Calculated properties

| Compound | Symmetry | System | Functional | Walk-off of the best phase-matched direction at 1064 nm [degrees] | Birefringence at 1064 nm | Shortest phase-matched harmonic [nm] |
|---|---|---|---|---|---|---|
| Tl2V4O10(TeO3) | P1 | wavelength: 1064 | crystal optics for second-harmonic generation (r²SCAN's bands, shifted to HSE06's gap) | 11.5 | 0.347 | 467 |
| Li2TlBi3F16 | P-4 | wavelength: 1064 | crystal optics for second-harmonic generation (r²SCAN's bands, shifted to HSE06's gap) | 3.5 | 0.102 | 429 |